Computed values

At the r2SCAN level, the (02-21) surface of Sr3Al2O6 (R3c) (remark: may be polar) shows a γ_surf of 1.33 J/m^2. At the r2SCAN level, the magnesium indium aluminum sulfide MgInAlS4 (Imma, no. 74) shows a calculated direct band gap of 1.54 eV. According to r2SCAN+rVV10, the (11-1) facet of lanthanum indium bismuth antimonide LaInBiSb (P2_1/m, no. 11) (remark: perhaps lowered by a distortion) has a γ_surf of 0.75 J/m^2. At the HSE06 level, YScTe2Se2 (P2_1/c, no. 14) shows a calculated direct band gap of 1.01 eV. At the r2SCAN level, TiVAl4B12 (P6/mmm) shows an atomic volume of 8.3 Å^3/atom. At the r2SCAN level, the platinum gold oxide PtAu2O6 (Pnnm, no. 58) shows a theoretical density of 11.01 g/cm3, an E_coh of 3.35 eV per atom and a density of states at the Fermi energy of 0.387 per eV per atom. At the Eliashberg theory (on r2SCAN's linear response, with PBEsol's spin-orbit correction) level, SrPb2Sn2 (Cmcm) (spin-orbit: if heavy) shows a r2SCAN superconducting transition temperature from isotropic Eliashberg theory including any spin-orbit correction of 3.4 K, an anisotropic Eliashberg T_c (r2SCAN, with any spin-orbit correction) of 3.5 K, an electron-phonon coupling constant λ of 0.91, a logarithmically averaged phonon energy ħω_log of 6.1 meV, a Sommerfeld constant from r2SCAN with any spin-orbit coupling correction included of 10.10 mJ/(mol K²) and a clean-limit London penetration depth (r2SCAN, with any spin-orbit correction) of 82 nm. According to r2SCAN+rVV10, the copper magnesium selenide CuMg2Se6 (Pnnm, no. 58) has a resistivity–mean free path product of 36.1 10⁻¹⁶ Ω m², a product of bulk resistivity and mean free path along the most favourable axis of 32.2 10⁻¹⁶ Ω m², a resistivity × electron MFP, worst axis of 40.7 10⁻¹⁶ Ω m² and a transport spin polarization (negative if minority spins dominate) of -12 %. At the Ziman's formula (on r2SCAN's electron-phonon coupling, with PBEsol's spin-orbit correction) level, the niobium rhenium nitride Nb3Re2N4 (P6_3/mmc, no. 194) (spin-orbit: if heavy) shows a temperature coefficient of the phonon-limited resistivity at 300 K (r2SCAN, with any spin-orbit correction) of 0.411 % per K. At the r2SCAN, harmonic level, the hafnium nickel silicide HfNiSi (Pnma, no. 62) shows a minimum optical phonon frequency at q = 0 (r2SCAN, imaginary given as negative) of 110 cm^-1, a highest zone-centre mode frequency from r²SCAN, neglecting LO–TO splitting of 405 cm^-1, a lowest wavenumber of the cell-doubling phonons calculated with r2SCAN (negative if imaginary) of 74 cm^-1, a largest imaginary phonon frequency (r2SCAN, given as negative, 0 if none) of 0 cm^-1, a maximum phonon wavenumber at the r2SCAN level of 419 cm^-1 and a r2SCAN phonon frequency averaged over all modes of 226 cm^-1. At the r2SCAN, from the Fermi surface level, Pd4Pt2B (Fddd) shows a mean plasma energy ħω_p of 5.04 eV. According to r2SCAN, the (100) facet of iron aluminum nitride FeAlN2 (Pna2_1, no. 33) has a γ_surf of 1.95 J/m^2. At the DD-r2SCANH with spin-orbit coupling level, RbBaSnNbO6 (F-43m, no. 216) shows a calculated band-gap energy of 5.49 eV. According to r2SCAN+rVV10, the (112) facet of cadmium zinc telluride Cd2ZnTe3 (P4_2/mmc, no. 131) has an E_vac − E_VBM of 5.57 eV. According to r2SCAN, lutetium tungstate(100) (Pbcn, no. 60) has a γ_surf of 0.42 J/m^2. At the Boltzmann equation in PET-MAD, on a structure that the potential relaxed and DFT didn't level, HgGa2GeAs4 (I-42m, no. 121) (temperature: 300, grain: 50) shows a proportion of lattice thermal conductivity due to interband phonon tunnelling at 300 K (Boltzmann transport, machine-learned interatomic potential) of 1.28 %, a 4-phonon scattering normalised by total scattering for heat-transporting modes at 300 K (phonon Boltzmann equation, MLFF) of 13.6 %, a κ-weighted median phonon MFP (MLIP, BTE, 300 K) of 87.3 nm, an a-axis lattice thermal conductivity at 300 K (BTE, machine-learned potential) of 7.39 W/m-K, a bb component of the lattice thermal conductivity tensor at 300 K (BTE with MLIP force constants) of 7.39 W/m-K and a c-axis phonon thermal conductivity κ_ph at T = 300 K (Boltzmann transport equation, MLFF) of 6.59 W/m-K. According to r2SCAN+rVV10, Ag2CuTaSe4 (P-42m) has a formation enthalpy of -0.48 eV per atom. According to PBEsol, Cs2RbBi2NbV2O12(31-2) (C2/c, no. 15) has a γ_surf of 0.37 J/m^2. At the r2SCAN level, Sr3LaO4 (I4/mmm) shows a theoretical density of 5.67 g/cm3, an E_hull (compound itself excluded from the hull) of 64 meV atom⁻¹, an E_coh of 5.53 eV per atom and a density of states at the Fermi energy of 0.21 per eV per atom. According to r2SCAN, CdIn2GeN4 (Pnma) has a modulus of rigidity of 60 GPa and an E of 158 GPa. According to r2SCAN, Sr2Bi2ZnTi3O12 (R3, no. 146) has a formation enthalpy of -2.69 eV per atom. At the r2SCAN level, ordered Mg0.5Zn0.5O(320) (Pna2_1, no. 33) shows a γ_surf of 1.36 J/m^2. At the r2SCAN level, PbRh2O4 (P21/m) shows a formation enthalpy of -0.97 eV per atom. At the PBEsol level, the yttrium cadmium zinc phosphide YCd2ZnP3 (P6_3/mmc, no. 194) shows a theoretical density of 5.25 g/cm3 and an E_hull (compound itself excluded from the hull) of 37 meV atom⁻¹. According to r2SCAN, Zn2SiAs5 (I-42m) has a calculated band-gap energy of 0.00 eV. According to r2SCAN, CaBeSi (P63/mmc) has a theoretical density of 2.25 g/cm3, an E_hull (compound itself excluded from the hull) of 27 meV atom⁻¹, an E_coh of 3.91 eV per atom and a density of states at the Fermi energy of 0.21 per eV per atom. According to LDA, Rb3Au3Zn4 (P-3m1) has a theoretical density of 6.63 g/cm3, an E_hull (compound itself excluded from the hull) of 41 meV atom⁻¹ and a density of states at the Fermi energy of 0.34 per eV per atom. According to r2SCAN+rVV10, PtSnSe (P213) has a theoretical density of 10.47 g/cm3, an E_hull (compound itself excluded from the hull) of 8 meV atom⁻¹ and an E_coh of 4.74 eV per atom. At the r2SCAN level, low-temperature monoclinic BaBiO3 (P21/c) shows a formation enthalpy of -2.00 eV per atom. At the r2SCAN level, SrLaZrTaO4N2 (P2_1, no. 4) shows a modulus of rigidity of 96 GPa and an E of 244 GPa. Experimentally, BaBr2 (Pnma) has a density of 4.781 g/cm³ (orthorhombic, 298 K) and a cohesive energy of 275.8 kcal/mol. According to r2SCAN, orthorhombic barium dibromide has a theoretical density of 4.76 g/cm3 and an E_coh of 4.11 eV per atom. At the r2SCAN+rVV10 level, Ga3OCl5 (P2_1/c, no. 14) shows a modulus of rigidity of 4 GPa and an E of 11 GPa.